First-principles data

formula  space group  case  functional  remark  result
Sn2SSe3  P3m1  -  r2SCAN+D3(BJ)  -  electronic density of states near the Fermi level (within about 0.2 eV) 0.326 states/eV per atom
CuSn3O4 (copper tin oxide)  P4mm, #99  +1.6% biaxial strain in the (001) plane, other dimensions held  PBE+D3(BJ)  -  electronic density of states near the Fermi level (within about 0.2 eV) 0.233 states/eV per atom; strain energy per atom 4.897 meV atom⁻¹; average in-plane stress (σxx + σyy)/2 (tensile > 0) 3.166 GPa
Ta-Nb-W compound TaNbW2  F-43m, #216  at 3 GPa  PBEsol  -  electronic density of states near the Fermi level (within about 0.2 eV) 0.643 states/eV per atom; average band velocity magnitude at EF 7.303 10⁵ m/s
Mo-Ag compound MoAg  P4/mmm, #123  +1.2% biaxial strain in the (001) plane  LDA  -  electronic density of states near the Fermi level (within about 0.2 eV) 0.671 states/eV per atom; average band velocity magnitude at EF 6.042 10⁵ m/s; average in-plane stress (σxx + σyy)/2 (tensile > 0) 4.565 GPa
HfWTa2Si4 (hafnium tungsten tantalum silicide)  Pm, #6  -  WC  -  electronic density of states near the Fermi level (within about 0.2 eV) 0.485 states/eV per atom
VSnS4 (vanadium tin sulfide)  -  two-dimensional crystal, -1% biaxial strain in its plane  r2SCAN  -  electronic density of states near the Fermi level (within about 0.2 eV) 0.361 states/eV per atom; spin polarization around the Fermi energy 80.86 %; maximum local spin moment 1.027 μ_B
body-centered cubic Nb  -  -  r2SCAN  -  electronic density of states near the Fermi level (within about 0.2 eV) 1.447 states/eV per atom; average band velocity magnitude at EF 5.826 10⁵ m/s
Co2InNi  Cmmm  on the lattice of Co2PdNi  PBE  -  electronic density of states near the Fermi level (within about 0.2 eV) 1.283 states/eV per atom; average band velocity magnitude at EF 2.207 10⁵ m/s; spin polarization around the Fermi energy -66.50 %; maximum local spin moment 1.183 μ_B
ZrReSe4  P-6m2  -  LDA  -  electronic density of states near the Fermi level (within about 0.2 eV) 0.616 states/eV per atom
Li-Ir-Al compound LiIrAl2  Fm-3m, #225  -  WC  -  electronic density of states near the Fermi level (within about 0.2 eV) 0.388 states/eV per atom; average band velocity magnitude at EF 7.803 10⁵ m/s
LaGe (lanthanum germanide)  Pnma, #62  -  PBEsol  -  electronic density of states near the Fermi level (within about 0.2 eV) 0.855 states/eV per atom
TaS2 (tantalum sulfide)  -  two-dimensional crystal, +2% biaxial strain in its plane  r2SCAN  -  electronic density of states near the Fermi level (within about 0.2 eV) 0.777 states/eV per atom; strain energy per atom 13.38 meV atom⁻¹; mean in-plane stress (σxx + σyy)/2 (negative in compression) 3.158 N/m
hcp Cd  P63/mmc, #194  -  r2SCAN  doubtful: it relaxed to a cell whose proportions differ from the given one's by over 8%  electronic density of states near the Fermi level (within about 0.2 eV) 0.263 states/eV per atom; average band velocity magnitude at EF 12.69 10⁵ m/s
Nb-W-Mo compound NbWMo3  Fmm2, #42  +2% biaxial strain in the (001) plane, other dimensions held  revPBE  -  electronic density of states near the Fermi level (within about 0.2 eV) 0.537 states/eV per atom; average in-plane stress (σxx + σyy)/2 (tensile > 0) 10.18 GPa
face-centered cubic Au  -  -  rSCAN  -  electronic density of states near the Fermi level (within about 0.2 eV) 0.270 states/eV per atom; average band velocity magnitude at EF 14.26 10⁵ m/s
CdHg2Se2Te  Imm2, #44  -  PBEsol  -  electronic density of states near the Fermi level (within about 0.2 eV) 0.476 states/eV per atom